[HSE06] K2NaAgO2 (P-4m2) (remark: doubtful: it includes the strain energy of another functional's geometry): E_mix (ref. KNaO and KAgO, both P4/nmm) = -4.052 meV/atom